When CrB-type YGe (spin-orbit: if heavy) is calculated with r2SCAN, the line resistivity at 8 nm linewidth and 300 K (square cross-section, r2SCAN with any spin-orbit coupling correction) is 20.3 uOhm cm.

When Ti5Ge2N8 (Cmmm) is calculated with r2SCAN, from the optical spectrum, the plasma frequency ωp of the free electrons is 3.57 eV.